First-principles data

compound	space group	case	theory	remark	result
Hf6PtSn2	P-62m	-	DFT (r2SCAN)	-	shear modulus μ 63 GPa; tensile modulus 163 GPa
RhAs2	P21/c	-	DFT (r2SCAN)	-	magnetization M 0.0 μ_B/atom
In(OH)3	R-3	-	DFT (r2SCAN)	-	shear modulus μ 44 GPa; tensile modulus 111 GPa
(0001) Ac2CI2 surface	R-3m	-	r2SCAN+rVV10	-	E_vac − E_VBM 5.2 eV
(0 1 0) CdZn2O3 surface	Cmc21	-	DFT (r2SCAN)	-	E_vac − E_VBM 5.8 eV
(1 0 0) Y3Sn6N11 surface	P4bm	-	band alignment in G0W0 (on r2SCAN's bands)	the crystal distorts in a learned potential	IP (G0W0, most stable surface) 5.89 eV; G0W0 electron affinity 3.83 eV
(1 -1 0) Ba8ScRh7F40 surface	P-1	-	DFT (r2SCAN)	-	surface energy per unit area 0.2 J/m2
Sc4O	Cmce	(110) surface	DFT (r2SCAN)	-	E_vac − EF 3.4 eV
CaGa2P2	P63/mmc	-	DFT (r2SCAN)	-	shear modulus μ 54 GPa; tensile modulus 129 GPa
olivine Mg2SiO4	-	-	the study of doping limits (r2SCAN, against HSE06's band edges)	-	n-type Fermi-level pinning position below the conduction band edge 0.65 eV; lowest Fermi level attainable by p-type doping, referenced to the VBM 0.78 eV
Ca2MgAl	Fm-3m	-	r2SCAN+rVV10	-	E_form -0.2 eV per atom
Li2PoBr6	P-31m	-	hybrid DFT (HSE06)	-	theoretical Eg (direct) 3.48 eV
Al2GeSe	I-42d	-	TASK	-	theoretical energy band gap 2.1 eV
RuSbS	P21/c	-	r2SCAN+rVV10	-	E_form -0.6 eV per atom
Zr3Nb2Ge3	P63/mcm	O interstitial (O_i)	DFT (r2SCAN)	-	O binding energy (one added atom) 5.75 eV; ΔV_rel(O_i) -5.1 Å³; total magnetic moment of the cell with one extra O atom relative to the pristine cell 0.00 Bohr magnetons
cubic CdSe	F-43m	Ni interstitial (Ni_i)	the study of a defect (r2SCAN, against HSE06's band edges)	-	ΔHf of the defect at EF = E_VBM + Eg/2 in its most favorable growth limit 1.18 eV; formation energy of the interstitial with the Fermi level at midgap, referenced to the pure element 1.18 eV